Calculated properties

Within r2SCAN+rVV10, CuZnGaSe3 (C2221) is found to have a ΔHf of -0.65 eV/atom.
AsTeSe₃ (P2₁/m, monoclinic) was studied in r2SCAN+rVV10, from the Fermi surface, where its directionally averaged Drude plasma energy equals 2.13 eV.
Within r²SCAN, KLiTe (P4/nmm, tetragonal) is found to have a theoretical electronic band gap of 3.09 eV.
Ba3TiO5 (I4/mcm) was studied in an optimally tuned hybrid (PBE-based), where its tuned short-range Fock exchange fraction α equals 23.2 % and its spread Ω of the Wannier function used in the optimal tuning equals 1.83 Å².
As measured, ZrO2 (monoclinic, P21/c) has a highest zone-centre phonon of 757 cm⁻¹ (highest Raman-active mode, Raman spectroscopy). Within HSE, anatase-type ZrO2 (I41/amd) (remark: without LO-TO splitting) is found to have a highest-frequency Γ mode without LO–TO splitting of 623 cm⁻¹.
Tm₂Si₂O₇ (C2/m, monoclinic) was studied in r2SCAN+rVV10, where its ΔHf equals -3.60 eV/atom.
Within a fit to the RPA's screening (on r2SCAN's bands), ZnGeTeO₆ (P312, trigonal) is found to have a range-separation parameter μ of 1.48 Å⁻¹.
Within r2SCAN+rVV10, chalcopyrite ZnGeSb2 (I-42d) is found to have a highest principal lattice thermal conductivity (LTC) at 300 K from an r2SCAN phonon BTE calculation of 16.96 W m⁻¹ K⁻¹.
Within r²SCAN, Sc₃ZrCu₂ (P4/mmm, tetragonal) (remark: the magnetic order is undecided) is found to have a magnetization M of 0.00 μB per atom.
Within r²SCAN, SrPd₄Si₂ (Cmmm, orthorhombic) (spin-orbit: if heavy) is found to have a ρ(300 K) for 8 nm × 8 nm wire (r2SCAN, SOC-corrected where applicable) of 37.4 μΩ·cm.
Experimentally, SrCu2GeSe4 (Ama2) has a density of 5.279 g/cm³ (orthorhombic, single crystal, from X-ray cell). SrCu2GeSe4 (Ama2) was studied in HSEsol, where its theoretical lowest direct bandgap equals 1.92 eV, its mass density equals 5.40 g/cm³ and its E_hull (compound itself excluded from the hull) equals -13 meV per atom.
Within r²SCAN, Sc₃Pt₂In₃ (Cmcm, orthorhombic) is found to have a V/N of 20.9 Å^3/atom.
Within r²SCAN, La₄Sn₂O (I4/mmm, tetragonal) is found to have a mass density of 6.39 g/cm³, an E_hull (compound itself excluded from the hull) of 34 meV per atom, an E_coh per atom of 5.06 eV/atom and a D(EF) of 0.47 per eV per atom.
Within r²SCAN, the (111) face of Zr₄Ga₂S (Pbam, orthorhombic) is found to have a workfunction of 3.47 eV.
Si2BP (I-42d) was studied in an independent-particle absorption spectrum (r2SCAN, shifted to G0W0's gap) (remark: 2.06 eV above the gap), where its optical absorption edge taken at α = 1 μm⁻¹ equals 3.13 eV.
Within r²SCAN, BaSr4O5 (C2/m) is found to have a mass density of 5.24 g/cm³, an E_hull (compound itself excluded from the hull) of 17 meV per atom and an E_coh per atom of 5.25 eV/atom.